DFT results

LaSc2NSe2 (P-3m1)
functional: GGA-PBEsol
ΔEf: -1.72 eV per atom

Ca2Mn4PbGe3 (Amm2)
functional: PET-OMat-S (machine-learned potential)
remark: without LO-TO splitting
highest Γ-point phonon frequency: 269 1/cm